compound	symmetry	system	theory	remark	result
C-type yttrium oxide	-	substitutional Ti impurity at the Y site (Ti_Y), ground-state structure at each charge state q	DD-r2SCAN	the supercell may bias an open shell's anisotropy; not checked against measurements	algebraically smallest eigenvalue of Pij, the elastic dipole tensor, in the 0 charge state (positive if the crystal expands) -10.7 eV; intermediate eigenvalue of the elastic dipole tensor in charge state 0 (positive for lattice expansion) -10.7 eV; largest principal value of the elastic dipole tensor in charge state 0 (positive for lattice expansion) -9.5 eV
amorphous HfSiO4	-	reaction Si-O + H2S → Si-SH + H-O of one molecule with one Si-O bond, at one 1.66 Å bond picked as typical, with the attacked Si bonded to 4 O, and the leaving O to 1 Si and 2 Hf at angles of 100° and 101° to the bond, with the molecule beside it, before it reacts	r2SCAN+rVV10	a learned potential made the glass	interatomic distance from the attacked Si center to the leaving-group O 1.66 Å; interatomic distance from the attacked Si center to the S of the reacting molecule 3.67 Å; internuclear distance r from the transferred H to the S of the attacking molecule 1.34 Å; interatomic distance between the departing O and the migrating H 2.60 Å
surface step AlH(N(CH3)3)* → AlH* + N(CH3)3* on the Al/Ru-terminated RuAl(110) surface	-	-	rev-vdW-DF2	-	stretched Al-N bond length in the TS geometry (bond breaking) 3.61 Å; imaginary frequency of the transition state (magnitude, rigid slab) 84 cm-1; net Bader charge on the adsorbate in the activated complex 0.72 e; ΔZPE‡ (forward) -0.10 eV
zinc blende GaN with Sr on 8.33% of the cation sites and Ge on 8.33% of the cation sites	-	stress-free, one quasi-random Ga40Sr4Ge4N48 cell	GGA-PBEsol	not checked against measurements	energy difference from the wurtzite phase, E − E_wurtzite 2.6 meV per formula unit
aqueous conversion of [Sc(NH2O)(H2O)5]²⁺ (distorted pentagonal bipyramidal, singlet, ligand bound by 1 O on N and 1 amine N) to [Sc(NH2O)(H2O)6]²⁺ (dodecahedral, singlet, ligand bound by 1 O on N and 1 amine N)	-	balanced by liquid water; ligand, in any protonation state: hydroxylamine	r2SCAN-D4/SMD//B3LYP-D4 with no outer waters	not checked against measurements	Gibbs energy change under standard-state conditions at 25 °C 8.5 kJ/mol
β-silicon nitride	P6_3/m	vacancy–H defect pair (V_N–H_i), N site in a shell of 3 Si, mean radius 1.74 Å, charge states -1 and -2 with net moments of 1 μB and 0 μB respectively, the -2 state being metastable	HSE06 + one-dimensional multiphonon theory	one charge is never the lowest (negative U); such values missed their lab check badly, and real capture can be far faster	electron-capture cross section of the -1 charge state at 300 K, direct multiphonon process 7e-20 cm²; electron-capture cross section of the -1 charge state at 150 K, direct multiphonon process 7.7e-21 cm²; electron-capture cross section of the -1 charge state at 450 K, direct multiphonon process 2.3e-19 cm²; nonradiative electron capture coefficient at 300 K, direct multiphonon emission, for a center initially in charge state -1 9.7e-13 cm³/s; activation energy of the electron capture cross-section near 300 K, charge state -1 0.08 eV
the aqueous conversion of [Ge(C6H4NO2)(OH)3(H2O)] (distorted octahedral, singlet, ligand bound by 1 carboxyl O and 1 ring N) to [Ge(C6H4NO2)(OH)3] (trigonal bipyramidal, singlet, ligand bound by 1 carboxyl O and 1 ring N)	-	balanced by liquid water; ligand, in any protonation state: picolinate	ωB97M-V/SMD//B3LYP-D4 with no outer waters	not checked against measurements	Gibbs energy change under standard-state conditions at 25 °C -11.2 kJ/mol
Os (osmium)	P6_3/mmc	freestanding 0.65 nm (0001) film, slab of 3 atomic layers, ordered H adlayer (7.7 atoms/nm²) on the top surface, 300 K, transport along [1-100]	RPBE on rescaled r2SCAN geometries	not checked against measurements	width-normalised ballistic conductance for a chemical potential shift of -0.2 eV 10.4 G₀/nm; width-normalised ballistic conductance for a chemical potential shift of -0.1 eV 10.7 G₀/nm; width-normalised ballistic conductance for a chemical potential shift of +0.1 eV 11.3 G₀/nm; width-normalised ballistic conductance for a chemical potential shift of +0.2 eV 11.1 G₀/nm